First-principles data

According to r²SCAN ΔSCF on HSE06 geometries, a Ga atom (bonded to 4 N at 1.91 to 1.96 Å; 3.7 Å from the defect's centre; 3.6 Å into the Al0.25Ga0.75N from the interface at the N face (000-1) of GaN) at interstitial H (charge -1; 0.3 Å into the Al0.25Ga0.75N from the interface at the N face (000-1) of GaN) in a stack of pseudomorphic Al0.25Ga0.75N on GaN(0001) (remark: atoms' shifts narrowly missed their lab check; one small model of the interface; the alloy is an ordered stand-in) has a Ga 2p binding energy shift with respect to the same atom without the defect of -0.46 eV.